Simulation summary

r2SCAN+rVV10 gives the Gd-for-Hf substitution at a (011)-plane 90° domain wall with head-to-tail polarization in the Pca2_1 phase of Hf0.5Zr0.5O2 (a twin that exchanges b and c, by the operation (a,c,b), cations ordered in planes that alternate along a, charge -1, defect at (0, 0, 0) of the non-polar parent's cell, one defect per 75 Å² of wall) (remark: not checked against measurements; the periodic cell distorts the wall's potential step; uncorrected for its images' field, which can attract the wall) a size of its energy difference between the two domains of 0.000 eV.
r²SCAN gives cobalt substituting for aluminum (Co_Al) in alpha-aluminium oxide (spin magnetic moments of 3 and 2 μB in charge states -1 and -2, respectively) (remark: this method missed its lab check) a transition level above valence band (-1/-2) of 5.74 eV and a transition level below conduction band (-1/-2) of 1.41 eV.